| formula | symmetry | system | method | computed VBM–CBM gap [eV] | measured |
|---|---|---|---|---|---|
| Al6NiPd5 | Immm, orthorhombic | at the lattice parameters of Fe6Pd5Ni | DFT-r2SCAN | 0.00 | - |
| monoclinic Ga2S3 | Cc, monoclinic | +3.38% shear deformation between [001] and [010] | r2SCAN0 | 3.95 | unstrained Ga2S3 (Cc): band gap 3.4 eV |